Simulation summary

1. hexagonal YbCd$_{2}$ [#194]: HSE06 N(E) within ~0.4 eV of E$_{F}$ 0.421 states/eV per atom
2. monoclinic Si$_{2}$C [#8], nitrogen at the carbon position (site 1 of 4), substitution level 1/12: HISS N(E) within ~0.4 eV of E$_{F}$ 0.107 states/eV per atom
3. Zr5Ge2Sb [Fmmm], neutral Sb-on-Ge antisite, 32-atom cell: PBEsol N(E) within ~0.4 eV of E$_{F}$ 0.811 states/eV per atom
4. Ba2AuSb [P4/mmm], Sr substituting for Ba, 12.5% Sr: r2SCAN N(E) within ~0.4 eV of E$_{F}$ 0.335 states/eV per atom
5. orthorhombic TiMoGe$_{4}$ [#31]: rVV10 N(E) within ~0.4 eV of E$_{F}$ 0.577 states/eV per atom
6. tetragonal Ti$_{2}$IrRhNi$_{2}$Al$_{2}$ [#115]: HISS N(E) within ~0.4 eV of E$_{F}$ 0.517 states/eV per atom
7. trigonal Fe$_{3}$Co$_{5}$Pd$_{2}$ [#156], copper at the iron position (site 2 of 3), 11.1% Cu-doped: r2SCAN N(E) within ~0.4 eV of E$_{F}$ 0.905 states/eV per atom, spin polarization ratio near the Fermi energy -70.64 %, total magnetic moment per cell 51.02 Bohr magnetons, largest atomic spin magnetic moment 2.975 Bohr magnetons
8. orthorhombic Cu$_{2}$GeSe$_{3}$: r2SCAN+rVV10 N(E) within ~0.4 eV of E$_{F}$ 0.172 states/eV per atom
9. rhombohedral ordered Sn$_{0.25}$Ge$_{0.75}$ [#160]: LDA N(E) within ~0.4 eV of E$_{F}$ 0.077 states/eV per atom
10. orthorhombic Sr$_{5}$MgZn$_{2}$ [#69], neutral magnesium-on-zinc antisite defect, supercell of 32 atoms: rMS-RPBEl N(E) within ~0.4 eV of E$_{F}$ 1.086 states/eV per atom
11. NiAl2O4 [Fd-3m]: r2SCAN (remark: doubtful: the cells may differ in a second way, such as a distortion that only some of them made, so their differences needn't come from the stated change) N(E) within ~0.4 eV of E$_{F}$ 0.430 states/eV per atom
12. tetragonal MgV$_{2}$O$_{4}$ [#141], zinc at the vanadium position, substitution level 1/8: r2SCAN+D3(BJ)-ATM N(E) within ~0.4 eV of E$_{F}$ 0.403 states/eV per atom, spin polarization ratio near the Fermi energy 7.15 %, total magnetic moment per cell 1.253 Bohr magnetons, largest atomic spin magnetic moment 1.571 Bohr magnetons